At the r²SCAN+rVV10 level, MgCuCsS₂ (No. 67) shows a mh* (∥ a) of 0.65 m_e, a c-axis hole effective mass of 2.1 m_e and a mh* along b of 47 m_e.
According to r2SCAN, AgPbSeF (P4/nmm) has an effective hole mass parallel to the ab plane of 0.51 m_e and a c-axis hole effective mass of 9.9 m_e.
According to r²SCAN+rVV10, Ag₄LiCl₅ (No. 156) has an effective hole mass parallel to the ab plane of 4.7 m_e.
At the r2SCAN level, CuLi₃Na₂O₄ (No. 12) shows a hole eff. mass (5° from [101]) of 1.3 m_e, a mh* along b of 3.2 m_e and a hole eff. mass (9° from [101̄]) of 24 m_e.
At the r2SCAN level, copper hydrogen selenite (Cu(HSeO₃)₂) (No. 14) shows a mh* along b of 6.3 m_e and a mh* (∥ a) of 16 m_e.
At the r²SCAN+U level, V₅Ti₃MgO₁₆ (No. 1) shows a hole mass mh along the reciprocal axis b* of 9.9 m_e, a hole eff. mass (12° from [101̄]) of 28 m_e and a hole eff. mass (13° from [101]) of 48 m_e.
According to r2SCAN, Bi3CuO6 (P2/m) has a hole effective mass mh* at 21° from [100] of 1.9 m_e, a mh at 21° to the (001) plane normal of 3.1 m_e and a mh* along b of 5.2 m_e.
According to r2SCAN, K₃VO₈C (No. 8) has a hole effective mass mh* at 8° from [001] of 20 m_e and a mh* along b of 41 m_e.